compound & symmetry & system & functional & result \\
\hline
Hf2CrMn3 & R-3m & +1.5% strain applied along the [1-100] axis & MACE-MPA-0 (machine-learned potential) & mean atomic volume 15 Å3/atom \\
In7P2As2Sb3 & R3m & -1.2% strain applied along the [0001] axis & r²SCAN & strain energy 1.205 meV per atom; uniaxial stress σ (positive in tension) -1.045 GPa \\